## Ta<sub>2</sub>VMo<sub>3</sub> (space group P4/mmm, #123)
r²SCAN results
density: 12.21 g/cm³
mean distance to the nearest neighbour: 2.728 Å
lattice constant a: 3.169 Å
lattice constant c: 9.487 Å
mean distance from the V site to its 8 nearest neighbours: 2.694 Å

## TiZr<sub>2</sub>Al (space group I4/mmm, #139)
r²SCAN results
density: 5.421 g/cm³
mean distance to the nearest neighbour: 2.993 Å
lattice constant a: 4.232 Å
lattice constant c: 8.801 Å
mean distance from the Ti site to its 12 nearest neighbours: 3.033 Å

## V<sub>3</sub>W<sub>2</sub> (space group I4/mmm, #139)
r²SCAN results
density: 12.17 g/cm³
mean distance to the nearest neighbour: 2.637 Å
lattice constant a: 3.059 Å
lattice constant c: 15.18 Å
mean distance from the V site to its first shell of neighbours: 2.776 Å

## CoIr<sub>3</sub>Ni (space group Cm, #8)
r²SCAN results
density: 17.83 g/cm³
mean distance to the nearest neighbour: 2.586 Å
lattice constant a: 8.266 Å
lattice constant b: 3.711 Å
lattice constant c: 5.875 Å
β of the conventional cell: 134.1 °

## cubic boron monophosphide, +1% [110] uniaxial strain
r²SCAN results
density: 2.958 g/cm³
mean distance to the nearest neighbour: 1.963 Å
shortest distance from P to its first shell of neighbours: 1.963 Å
longest distance from P to its first shell of neighbours: 1.972 Å
mean transverse strain: -0.105 %
lab value: unstrained BP (cubic, F-43m): density = 2.97 g/cm³ (theoretical density)

## NbRhZn (space group I4mm)
r²SCAN results
density: 9.604 g/cm³
mean distance to the nearest neighbour: 2.656 Å
lattice constant a: 3.155 Å
lattice constant c: 9.071 Å
mean distance from the Zn site to its 10 nearest neighbours: 2.765 Å

## BeInAlTe<sub>2</sub>Se<sub>2</sub> (space group C2, #5)
PBEsol results
density: 4.998 g/cm³
mean distance to the nearest neighbour: 2.381 Å
lattice constant a: 8.037 Å
lattice constant b: 11.04 Å
lattice constant c: 5.811 Å
β of the conventional cell: 133.4 °

## MgCd<sub>3</sub>S<sub>2</sub>Te<sub>2</sub> (space group Pm, #6)
r²SCAN results
density: 4.798 g/cm³
mean distance to the nearest neighbour: 2.583 Å
lattice constant a: 7.114 Å
lattice constant b: 4.366 Å
lattice constant c: 7.587 Å
β of the conventional cell: 90.19 °